Calculations on a Zn atom (with a share of the trapped electrons; neighbours O at 2.07, 2.09 and 2.11 Å; nearest metal Zn at 2.79 Å; 1.62 Å from the defect) at an O vacancy (charge 0; the missing O was bonded to 1 In and 3 Zn; nearest metals Zn at 1.6 Å, In at 1.7 Å, Zn at 1.8 Å, Zn at 2.8 Å and Zn at 3.3 Å) in amorphous InGaZnO4 with LAK on r2SCAN geometries (remark: such values missed their lab check; a learned potential made the glass; includes a lasting rearrangement of the glass) yield a ⁶⁷Zn NMR quadrupolar coupling parameter C_Q of -13.7 MHz and an asymmetry parameter of the nuclear quadrupole interaction of 0.36.

Calculations on Ca-substituted m-phase HfO2 (P21/c) with a Ca cation fraction of 3.12% and a compensating O-vacancy fraction of 1.56% (0% biaxial strain relative to the polar phase's (001) plane, lowest-energy orientation for this phase, one Hf31CaO63 SQS cell) with DFT-PBEsol (remark: not checked against measurements) yield a mean static dielectric constant at fixed strain of 18.0, an out-of-plane static permittivity at fixed strain, long axis along the film normal and twofold axis in plane of 15.3, an average high-frequency dielectric constant ε∞ of 4.91, a smallest eigenvalue of the static εr tensor at zero strain change of 14.9, an intermediate principal clamped static permittivity ε^S of 19.4 and a highest principal static relative permittivity at constant strain of 19.8.